Calculated properties

redox pair [Co(C3H2O4)(H2O)4]⁺/[Co(C3H2O4)(H2O)4]⁰ (aqueous, n = 1), ligand, in any protonation state: malonate by LC-ωPBE-D3(BJ)/SMD//B3LYP-D4 with no outer waters and a literature proton hydration energy (remark: the same calculation in ωB97M-V/SMD missed its lab check; the method's mean absolute error on like measurements is 0.44 V) -> standard reduction potential vs. SHE 1.68 V
aqueous half-reaction [RuO2(OH)(H2O)2]⁺ + H2O + 2 e⁻ ⇌ [Ru(OH)5(H2O)]⁻ by r²SCAN-D4/SMD//B3LYP-D4 with no outer waters and a literature proton hydration energy (remark: the same calculation in ωB97M-V/SMD missed its lab check; the method's mean absolute error on like measurements is 0.26 V; a closed shell was kept, though an open one is lower) -> standard reduction potential vs. SHE 0.64 V
aqueous half-reaction [Cu(C3H3NS)(H2O)5]²⁺ + e⁻ ⇌ [Cu(C3H3NS)(H2O)3]⁺ + 2 H2O, ligand, in any protonation state: thiazole by PBE0-D3(BJ)/SMD//B3LYP-D4 with no outer waters and a literature proton hydration energy (remark: the same calculation in ωB97M-V/SMD missed its lab check; the method's mean absolute error on like measurements is 0.38 V) -> standard reduction potential vs. SHE 0.58 V
aqueous half-reaction [Cu(NH2OH)2(H2O)4]²⁺ + e⁻ ⇌ [Cu(NH2OH)2(H2O)]⁺ + 3 H2O, ligand, in any protonation state: hydroxylamine by LC-ωPBE-D3(BJ)/SMD//B3LYP-D4 with no outer waters and a literature proton hydration energy (remark: the same calculation in ωB97M-V/SMD missed its lab check; the method's mean absolute error on like measurements is 0.44 V) -> standard reduction potential vs. SHE 0.83 V
aqueous half-reaction [RuO2F3(H2O)]⁻ + 2 H⁺ + 2 e⁻ ⇌ [RuF3(OH)2(H2O)]⁻ by r²SCAN-D4/SMD//B3LYP-D4 with 12 explicit outer waters (remark: the method's mean absolute error on like measurements is 0.30 V) -> standard reduction potential vs. SHE 0.98 V
the aqueous half-reaction [Sn(C6H4O2)(OH)2(H2O)2] + 2 e⁻ ⇌ [Sn(C6H4O2)(OH)2]²⁻ + 2 H2O, ligand, in any protonation state: catecholate by ωB97M-V/SMD//B3LYP-D4 with 12 explicit outer waters (remark: the method's mean absolute error on like measurements is 0.19 V) -> standard reduction potential vs. SHE -0.55 V
aqueous half-reaction [TiO(OH)3]⁻ + H2O + H⁺ + e⁻ ⇌ [Ti(OH)4(H2O)]⁻ by r²SCAN-D4/SMD//B3LYP-D4 with no outer waters (remark: the same calculation in ωB97M-V/SMD missed its lab check; the method's mean absolute error on like measurements is 0.26 V) -> standard reduction potential vs. SHE -1.35 V
aqueous half-reaction [Sn(C2O4)(OH)2(H2O)2] + 2 e⁻ ⇌ [Sn(C2O4)(OH)2]²⁻ + 2 H2O, ligand, in any protonation state: oxalate by ωB97M-V/SMD//B3LYP-D4 with 12 explicit outer waters (remark: the method's mean absolute error on like measurements is 0.19 V) -> standard reduction potential vs. SHE -0.25 V
aqueous half-reaction [CrO2F2] + 2 H2O + 3 H⁺ + 3 e⁻ ⇌ [CrF2(OH)(H2O)3] by ωB97M-V/SMD//B3LYP-D4 with no outer waters (remark: this method missed its lab check; the method's mean absolute error on like measurements is 0.49 V) -> standard reduction potential vs. SHE 1.72 V
the aqueous half-reaction [Cu(C6H5N3)(H2O)5]²⁺ + e⁻ ⇌ [Cu(C6H5N3)(H2O)2]⁺ + 3 H2O, ligand, in any protonation state: benzotriazole by LC-ωPBE-D3(BJ)/SMD//B3LYP-D4 with no outer waters and a literature proton hydration energy (remark: the same calculation in ωB97M-V/SMD missed its lab check; the method's mean absolute error on like measurements is 0.44 V; a structure keeps a stray imaginary mode) -> standard reduction potential vs. SHE 0.98 V
aqueous half-reaction [MoO2F(OH)(H2O)2] + H⁺ + e⁻ ⇌ [MoOF(OH)2(H2O)2] by ωB97M-V/SMD//B3LYP-D4 with 12 explicit outer waters (remark: the method's mean absolute error on like measurements is 0.19 V) -> standard reduction potential vs. SHE 0.39 V
aqueous half-reaction [PtCl3(OH)(H2O)2] + 2 e⁻ ⇌ [PtCl3(OH)]²⁻ + 2 H2O by ωB97M-V/SMD//B3LYP-D4 with 12 explicit outer waters (remark: the method's mean absolute error on like measurements is 0.19 V) -> standard reduction potential vs. SHE 0.83 V